Calculated properties

amorphous InGaZnO$_4$, O atom (bonded to 1 In, 1 Ga and 2 Zn; 3.09 Å from the defect) at an O vacancy holding two H (charge +2; as one H on metal and a hydroxyl; the missing O was bonded to 3 In; nearest metals In at 2.0 Å, In at 2.1 Å, In at 2.3 Å, Zn at 3.1 Å and In at 3.2 Å) by r2SCAN (remark: such values missed their lab check; a learned potential made the glass) → ¹⁷O quadrupole coupling C_Q (eQV_zz/h) 2.23 MHz, EFG tensor asymmetry 0.39